Compound; Symmetry; System; Method; Remark; Result
tetragonal Mn-Fe-Co compound Mn6FeCo; P4/mmm; Zn(Co) center, 1 in 4; DFT-PBEsol; doubtful; "DOS within ~0.4 eV of E_F 1.134 states/eV per atom; spin polarization P close to the Fermi level 8.61 %; net μ_spin per cell 3.457 μ_B; max. atomic spin moment m_s 1.725 μ_B"
cubic Ba2TiTaO6 (barium titanium tantalum oxide); Fm-3m; -; hybrid DFT (HSE06); doubtful; DOS within ~0.4 eV of E_F 0.183 states/eV per atom
rhombohedral CaGe2P2; R-3m; Sb(Ge) center, 1 in 14; MS-B86bl; -; DOS within ~0.4 eV of E_F 0.178 states/eV per atom
ScRu2P2; I4/mmm; neutral Ar interstitial, 25-atom cell; DFT (r2SCAN); -; DOS within ~0.4 eV of E_F 0.345 states/eV per atom
tetragonal Y-Pd-Ga-Al compound Y2Pd3Ga4Al; P-4m2; neutral Al(Ga) center (site 1 of 3), 30-atom cell; BLYP; -; DOS within ~0.4 eV of E_F 0.513 states/eV per atom
orthorhombic Hf-Cr-Al compound HfCrAl4; Pmma; neutral N(i) center, 24-atom cell; r2SCAN+rVV10; -; "DOS within ~0.4 eV of E_F 0.395 states/eV per atom; spin polarization P close to the Fermi level -21.55 %; net μ_spin per cell 5.966 μ_B; max. atomic spin moment m_s 1.706 μ_B"
monoclinic PtTeSe4; C2/m; As(Se) center (2-fold site), 1 in 24; r2SCAN+D3(BJ); -; DOS within ~0.4 eV of E_F 0.337 states/eV per atom
tetragonal Ba-Mg-Ag-Ga compound BaMg2AgGa; I4mm; Sr(Ba) center, 1 in 5; DFT (r2SCAN); -; DOS within ~0.4 eV of E_F 0.602 states/eV per atom
WSi4C5; R3m; P substituting for Si (site 4 of 4), 1 in 16; GFN1-xTB (tight binding); doubtful: the cells may differ in a second way, such as a distortion that only some of them made, so their differences needn't come from the stated change; DOS within ~0.4 eV of E_F 0.207 states/eV per atom
tetragonal Pd-Au-In compound PdAu2In; I-4m2; neutral Vac(In) center, 32-atom cell; hybrid DFT (HSE06); -; DOS within ~0.4 eV of E_F 0.276 states/eV per atom
EuFe2Si2; I4/mmm; -; hybrid DFT (HSE06); -; "DOS within ~0.4 eV of E_F 0.508 states/eV per atom; spin polarization P close to the Fermi level 14.04 %; max. atomic spin moment m_s 6.862 μ_B"
rhombohedral Sr2PtNiO6 (strontium platinum nickel oxide); R-3; Ba(Sr) center, 1 in 6; DFT-PBEsol; -; "DOS within ~0.4 eV of E_F 0.699 states/eV per atom; spin polarization P close to the Fermi level -15.37 %; net μ_spin per cell 3.554 μ_B; max. atomic spin moment m_s 1.472 μ_B"